Calculations on Ba3Pd6Al2 (No. 229) with r²SCAN yield a D(EF) of 0.51 per eV per atom and a band value of the electronic specific heat coefficient of 13.1 mJ/(mol K²).
Calculations on CeBe13 (No. 226) with r²SCAN yield a D(EF) of 0.34 per eV per atom and a band value of the electronic specific heat coefficient of 11.1 mJ/(mol K²). When CeBe13 (Fm-3c) is measured, the Sommerfeld coefficient is 130.1 mJ/(mol K²).
With r²SCAN+rVV10, we obtain for La2Rh (No. 164) a D(EF) of 0.83 per eV per atom and a band value of the electronic specific heat coefficient of 5.85 mJ/(mol K²).
Calculations on Y4Cu3In (Pmm2) with r²SCAN yield a D(EF) of 0.70 per eV per atom and a band value of the electronic specific heat coefficient of 13.20 mJ/(mol K²).